Computed values

Crystal & System & Theory & Remark & Quadrupole coupling C_Q of ⁷¹Ga [MHz] \\
\hline
low-density a-InGaZnO4 (ρ = 5.53 g/cm³) & Ga atom (bonded to 4 O; 3.94 Å from the defect) at an O vacancy holding one H (charge +1; as H on metal; the missing O was bonded to 1 Ga and 3 Zn; nearest metals Ga at 1.9 Å, Zn at 2.1 Å, Zn at 2.7 Å, Zn at 3.3 Å and Zn at 3.4 Å) & LAK on r²SCAN geometries & such values missed their lab check; a learned potential made the glass & 17.6 \\